Calculated properties

[r²SCAN+D3(BJ)+SOC] LaPdIn2 in Cmcm, (001) surface, 18.7 Å film: electron work function = 3.94 eV
[DFT (PBEsol)] MnFe2 in Fmmm, (001) surface, 11.9 Å film: electron work function = 5.01 eV
[DFT (PBEsol)] AuSn2Sb in R-3m, (11-20) surface, 4.2 Å film: electron work function = 4.60 eV
[r²SCAN+D3(BJ)-ATM] Sc6Sn2O(0001) surface in P-3m1, no. 164, d_slab = 20.4 Å: electron work function = 3.83 eV